The (001) surface of Sn4OF6 (P212121) (8.0 Å film) was studied in TASK, where its E_vac − E_CBM equals 0.88 eV.
Co5GaB2 (Immm) was studied in MACE-MPA-0 (machine-learned potential), where its bulk modulus B equals 210 GPa.
A neutral Au vacancy in Pt4AuCu (P4/mmm) (24-atom cell) was studied in r²SCAN, where its mean density of states in a window of roughly ±0.4 eV centred on EF equals 1.089 states/eV per atom.
Within r²SCAN, Ti2ZnAl3 (P2/m) is found to have a cell volume per atom of 15.5 A^3/atom.
the (110) LaYRuCu surface (F-43m) (film 12.2 angstroms in thickness) was studied in r2SCAN+SOC, where its mean density of states in a window of roughly ±0.2 eV centred on EF equals 0.598 states/eV per atom.
Bi substituting for Se in NbW3S6Se2 (Imm2) (1 in 4) was studied in rVV10, where its mean density of states in a window of roughly ±0.4 eV centred on EF equals 0.391 states/eV per atom.
La2Os4Ga3CuC2 (I4mm) was studied in r²SCAN, where its mean density of states in a window of roughly ±0.4 eV centred on EF equals 0.309 states/eV per atom.
Within r²SCAN, ordered Sc2Te2.5Se0.5 (C2) (remark: doubtful) is found to have a CBM effective mass of 0.87 mₑ.
the (110) BaGeP2 surface (I-42d) (film 20.3 angstroms in thickness) was studied in HISS, where its E_vac − E_CBM equals 2.68 eV.
A Sr atom occupying an Ag lattice site in L12 Ag3In (1 of 24 replaced) was studied in BLYP, where its mean density of states in a window of roughly ±0.4 eV centred on EF equals 0.338 states/eV per atom.
the (100) SrNbO3 surface (Pnma) (film 11.3 angstroms in thickness) was studied in r²SCAN, where its average nearest-neighbor distance equals 2.088 angstrom, its slab thickness between the outermost nuclei equals 10.47 angstrom and its shortest interatomic distance equals 1.841 angstrom.
Within rev-vdW-DF2, ordered Hf0.25Zr0.75S2 (Cm) is found to have a hole conductivity effective mass (directional harmonic mean) of 0.765 mₑ and a ZrS2–HfS2 mixing energy (P63mc endmembers as reference) of 0.571 meV per atom.